Compound; Symmetry; Case; Theory; Result
La₂ZnAl₃; R3̄m; -; DFT (r2SCAN); lowest Γ-point phonon frequency excluding acoustic modes (imaginary reported as negative) 101.4 cm^-1
Ba₃Ca₃Bi₂SbH₃; R32; 2 GPa; HSE03; lowest Γ-point phonon frequency excluding acoustic modes (imaginary reported as negative) 42.48 cm^-1
Cs₂LiAuF₆; I4/mmm; under +6.75% shear between [110] and [001]; DFT (r2SCAN); "lowest Γ-point phonon frequency excluding acoustic modes (imaginary reported as negative) 53.03 cm^-1; mean high-frequency relative permittivity 2.574; static refractive index n(0) averaged over directions 1.604"
ScY₃Ag₂; P4/mmm; -; MACE-MPA-0 (machine-learned potential); lowest Γ-point phonon frequency excluding acoustic modes (imaginary reported as negative) 59.44 cm^-1
FeCo₂PtN; P4/mmm; -; DFT (PBEsol); lowest Γ-point phonon frequency excluding acoustic modes (imaginary reported as negative) 113.3 cm^-1
ordered Cd₀.₅Hg₀.₅S; Pmc2₁; -; PET-OMat-S (machine-learned potential); lowest Γ-point phonon frequency excluding acoustic modes (imaginary reported as negative) 24.81 cm^-1
MgSc2Hf; P4/mmm; -; hybrid DFT (HSE06); lowest Γ-point phonon frequency excluding acoustic modes (imaginary reported as negative) 139.1 cm^-1
AuGaSSe; I2₁2₁2₁; -; DFT (r2SCAN); lowest Γ-point phonon frequency excluding acoustic modes (imaginary reported as negative) -28.56 cm^-1
ordered Zn₀.₅Cd₀.₅Se₀.₂₅Te₀.₇₅; C2; in the Zn₂Cd₂STe₃ lattice; MACE-MPA-0 (machine-learned potential); lowest Γ-point phonon frequency excluding acoustic modes (imaginary reported as negative) 39.89 cm^-1
Zr₂Mo₂C₃Si; Imm2; -; PET-MAD-S 1.6 (machine-learned potential); lowest Γ-point phonon frequency excluding acoustic modes (imaginary reported as negative) -130.8 cm^-1
ZrVSb; I4/mmm; -; PET-OMat-S (machine-learned potential); lowest Γ-point phonon frequency excluding acoustic modes (imaginary reported as negative) 83.28 cm^-1
SrCuH₄; I4/mcm; -; SevenNet-l3i5 (machine-learned potential); lowest Γ-point phonon frequency excluding acoustic modes (imaginary reported as negative) -373.6 cm^-1
ordered Ta₀.₅Nb₀.₅S₁.₇₅Se₀.₂₅; P3m1; -; rVV10; lowest Γ-point phonon frequency excluding acoustic modes (imaginary reported as negative) 19.14 cm^-1
ordered CsCuClI₀.₅Br₀.₅; Amm2; -; DFT (r2SCAN); lowest Γ-point phonon frequency excluding acoustic modes (imaginary reported as negative) 37.08 cm^-1
Hg4ZnS5; I-4m2; +0.5% uniaxial strain along [100]; DFT (r2SCAN); lowest Γ-point phonon frequency excluding acoustic modes (imaginary reported as negative) 14.47 cm^-1
K2ScSbTe3S; Pm; -2.4% uniaxial strain along [001]; DFT (r2SCAN); "lowest Γ-point phonon frequency excluding acoustic modes (imaginary reported as negative) 48.90 cm^-1; mean high-frequency relative permittivity 8.406; static refractive index n(0) averaged over directions 2.899"